Computed values

- monoclinic vanadium(III) oxide, (100) surface plane: r2SCAN+U+rVV10 ionization potential 4.30 eV